{"formula": "cubic LaH2(111) contact on corundum-type Mg4Nb2O9(0001)", "xc": "r²SCAN+rVV10 with HSE06 band edges", "remark": "this method failed a lab check: a barrier's change between two metals on one substrate", "n-type barrier height [eV]": 1.58, "p-type barrier height [eV]": 3.67}
{"formula": "RhTe on Si(110)", "xc": "r²SCAN with HSE06 band edges", "remark": "this method failed its lab check", "n-type barrier height [eV]": 0.57, "p-type barrier height [eV]": 0.55}